Calculated properties

scheelite-type LuAsO4, lattice parameters set to LuVO4 values / HSE12s / calculated direct gap Eg,dir: 6.263 eV
KAlSnO4 in No. 82 / HSE06 / calculated direct gap Eg,dir: 4.894 eV
Li2MgI4 in C2/m / evGW0@r²SCAN / calculated direct gap Eg,dir: 5.540 eV
Pb6SSe5 in No. 12 / HSE06 / calculated direct gap Eg,dir: 0.707 eV